First-principles data

## LaMo2Ga2C in P4/mmm, no. 123, with the lattice vectors of LaMo2Si2C
r2SCAN+SOC results
DOS within ~0.2 eV of EF: 0.493 states/eV per atom